Simulation summary

[DFT (PBEsol)] In2TeS in Pmn21, (110) surface, 7.8 Å film: ionization energy = 5.4 eV
[PET-OMAD-S (machine-learned potential)] In4SbP3 in No. 215: enthalpy of formation = -0.1 eV per atom
[DFT (PBE)] HfSiO4 (110) in No. 216, film 5.9 angstroms in thickness: average nearest-neighbor distance = 1.702 Å, film thickness t from the outermost nuclear positions = 2.414 Å, shortest nearest-neighbor distance = 1.629 Å
[MACE-MPA-0 (machine-learned potential)] scandium indium telluride ScIn3Te4 in No. 121, (100) face, film 12.4 angstroms in thickness: surface energy per unit area = 0.1 J/m²